Al1 Cu1 Ni1(010) (Cmcm, no. 63), 17.6 Å thin film; DFT-HSE06 (remark: doubtful: it includes the strain energy of another functional's geometry); surface energy 2.1 J/m2
Al1 Zn1 Zr2(100) (I4/mmm, no. 139), 10.7 Å thin film; DFT-r2SCAN; surface energy 1.7 J/m2
In1 Mg2 Y3(110) (P4/mmm, no. 123), 5.3 Å thin film; DFT-HSE06 (remark: doubtful: it includes the strain energy of another functional's geometry); surface energy 1.0 J/m2
O3 Sr1 Ti1(11-20) (R-3, no. 148), 8.0 Å thin film; r²SCAN+D3(BJ)-ATM+SOC (remark: doubtful: it includes the strain energy of another functional's geometry); surface energy 0.8 J/m2
In5 N4 P1(11-20) (R3m, no. 160), 7.2 Å thin film; DFT (LDA); surface energy 1.1 J/m2
Sr4SnP (P4/mmm), (101) surface, 17.4 Å film; DFT-r2SCAN; surface energy 0.4 J/m2
SrV3O8 (C2/m), (100) surface, 4.3 Å film; SevenNet-l3i5 (machine-learned potential); surface energy 1.2 J/m2
Au2 Bi1 In1 Sn1(010) (C2/m, no. 12), 6.7 Å thin film; DFT-PBEsol; surface energy 0.6 J/m2